DFT-PBEsol predicts that V2HfO6 (space group No. 12) (remark: without LO-TO splitting) has a highest zone-center phonon frequency of 947 cm-1.